A Bi-for-Sr substitution (6-fold site) in tetragonal strontium oxyorthosilicate (space group P4/ncc) (on 1 of 12 sublattice sites) was studied in HSE06, where its length of lattice vector a equals 7.034 Å, its c-axis length equals 10.71 Å, its average nearest-neighbor distance at the 6-coordinate dopant site equals 2.626 Å and its change in average atomic volume equals -0.376 %. tetragonal Ti₂NbCN₂ (space group I4/mmm) was studied in PET-MAD-S 1.6 (machine-learned potential), where its lowest Γ-point phonon frequency excluding acoustic modes (imaginary reported as negative) equals 170.6 cm⁻¹. Within PBEsol, tetragonal NaPoSe₂ (space group I4₁/amd) is found to have a ΔHf of -0.53 eV atom⁻¹. Within r²SCAN, a Ni-for-Au substitution in tetragonal SrCa₂Au (space group P4/mmm) (on 1 of 8 sublattice sites) is found to have a length of lattice vector a of 3.723 Å, a c-axis length of 9.975 Å, an average nearest-neighbor distance at the 8-coordinate dopant site of 3.081 Å and a change in average atomic volume of -0.845 %. Within HSE06, the (101̄0) facet of hexagonal Sr₂Pt₃Zn₆ (space group P6̄2m) (20.0 Å thick layer) (remark: doubtful: it includes the strain energy of another functional's geometry) is found to have an E_surf of 0.88 J/m². The (1 1 0) facet of tetragonal V₃Rh₂ (space group I4/mmm) (8.3 Å thick layer) was studied in PBEsol, where its E_surf equals 2.70 J/m². Na2CdSiSe4 (space group I-42m) was studied in LDA (remark: doubtful), where its CBM effective mass equals 0.18 m_0. Within HSE06, Hg3ZnS4 (space group P-43m) is found to have a calculated max. energy gap near EF of 1.017 eV and a calculated HOMO-LUMO energy gap ΔEHL of 1.017 eV. Within LDA, a Pt-for-Ni substitution in a sheet of nickel disulphide (on 1 of 8 sublattice sites) (remark: doubtful: it includes the strain energy of another functional's geometry) is found to have a substitution energy E_sub of 0.07 eV. Within LDA, Sc3Sb2S (space group P-3m1) (remark: doubtful: it includes the strain energy of another functional's geometry) is found to have a ΔHf of -1.37 eV atom⁻¹. Within HSE06, tetragonal LiLuS₂ (space group I4₁/amd) is found to have a length of lattice vector a of 5.327 Å, a c-axis length of 11.02 Å, a mass density of 5.226 g/cm^3, a ⟨dNN⟩ of 2.665 Å and a shortest nearest-neighbor distance of 2.665 Å. orthorhombic MnFe₅PtCo (space group Amm2) was studied in r²SCAN, where its length of lattice vector a equals 2.885 Å, its lattice constant b equals 8.328 Å, its c-axis length equals 8.285 Å, its mass density equals 9.813 g/cm^3, its ⟨dNN⟩ equals 2.474 Å and its average distance between Co and its 8 nearest neighbours equals 2.455 Å.